CsPbClI2 in Pmmm, at 2 GPa | WC | hole effective mass mh* harmonically averaged over directions 0.359 m_e